a-HfO2 (6.7 OH/nm²), reaction O-H* + Hf(NMe2)4 → O-Hf(NMe2)3* + HNMe2 (Hf(NMe2)4 = tetrakis(dimethylamido)hafnium) at a full inhibitor layer of octylphosphonic acid (bound by OctPO3H2 + OH* → PC8H17O3* + H* + H2O; 5.0 per nm²), 1.19 nm² slab cell, gas phase at 10 Pa / transition-state theory on optB88-vdW//r2SCAN+rVV10 (remark: not checked against measurements; from a constrained structure, not a true saddle; one patch of a glass that a learned potential made; the final products' energy is unknown; the reference layer relaxed to a lower form; with estimated vibrations) / log10 of the net rate per site in s⁻¹ at 150 °C, ignoring competing reactions: -190.6 / log10 of the net rate per site in s⁻¹ at 250 °C, ignoring competing reactions: -155.2 / log10 of the net rate per site in s⁻¹ at 350 °C, ignoring competing reactions: -131.2
pristine TiN(100), reaction [C4H6O2]H* + RuO4 → [C4H6O2]ORuO2(OH)* at a full inhibitor layer of butanoic acid (bound by nPrCOOH → C4H7O2* + ½ H2; 5.6 per nm²), A = 1.78 nm² per cell / optB88-vdW//r2SCAN+rVV10 (remark: not checked against measurements) / ΔEr for forming the adsorbed products from the non-interacting reactants: -0.96 eV
a-SiO2 (4.1 OH/nm²), dicobalt hexacarbonyl tert-butylacetylene adsorbed on a full inhibitor layer of (dimethylamino)trimethylsilane (bound by SiMe3(NMe2) + H* → SiC3H9* + C2H7N; 2.8 per nm²), A = 1.45 nm² per cell / HSE06-D3(BJ)//r2SCAN+rVV10 (remark: not checked against measurements; one patch of a glass that a learned potential made; the slab has a lower form) / adsorption energy of the intact molecule, negative when bound: -0.67 eV
Ru (0001), bare, H2O adsorbed on a full inhibitor layer of octylphosphonic acid (bound by OctPO3H2 → PC8H18O3* + ½ H2; 5.7 per nm²), A = 1.57 nm² per cell / transition-state theory on rev-vdW-DF2//r2SCAN+rVV10 (remark: r2SCAN+rVV10 missed its lab check on layers' densities and losses; includes a rearrangement of the surface) / Arrhenius activation energy of molecular desorption at 250 °C: 0.86 eV / log10(k_des/s⁻¹) for molecular desorption at 150 °C: 6.7 / log10(k_des/s⁻¹) for molecular desorption at 250 °C: 8.7 / log10(k_des/s⁻¹) for molecular desorption at 350 °C: 10.0 / log10(k_des/s⁻¹) for molecular desorption at 450 °C: 10.9
W (110), bare, reaction SiH3(NiPr2) → SiH2(NiPr2)* + H* (SiH3(NiPr2) = (diisopropylamino)silane) at a full inhibitor layer of butanethiol (bound by BuSH → C4H9S* + ½ H2; 6.1 per nm²), A = 1.48 nm² per cell / optB88-vdW//r2SCAN+rVV10 (remark: not checked against measurements; from a constrained structure, not a true saddle) / transition-state energy relative to the separated reactants: 5.48 eV / Ea from the adsorbed state: 6.01 eV
Cu (111), bare, reaction Cu-[C4H11Si]* + HfCl4 → Cu-HfCl3* + [C4H11Si]Cl at a full inhibitor layer of butylsilane (bound by SiH3(nBu) → SiC4H11* + ½ H2; 6.1 per nm²), less one molecule per cell,, A = 1.48 nm² per cell / rev-vdW-DF2//r2SCAN+rVV10 (remark: not checked against measurements; from a constrained structure, not a true saddle) / transition-state energy relative to the separated reactants: 2.05 eV / Ea from the adsorbed state: 2.46 eV